Simulation summary

* 4H-SiC, Ge$_{Si}$–F$_{C}$ complex, 4H polytype, charge 0, spin 1/2, on the hexagonal site of Si and the quasi-cubic site of C, about C1 symmetry, nucleus: Ge with 3 C at 1.95 to 2.06 Å, part of the defect, 3.53 Å from the atom with the most spin: DD-PBE0 on HSE06 geometries ⁷³Ge NQCC (eQV_zz/h) -24.1 MHz, spin-up minus spin-down electron count in the atom's Voronoi cell 0.007 electrons